1. AgBiOSe (P4/nmm, tetragonal): optB86b-vdW CBM effective mass 0.13 m_e
2. Cs2AlF5 (P4/mmm): DFT-PBEsol CBM effective mass 0.61 m_e